1. MgSc2Br6 (C2/m): r²SCAN+rVV10 minimum Mg–Br interatomic distance 2.65 Å, minimum Sc–Br interatomic distance 2.71 Å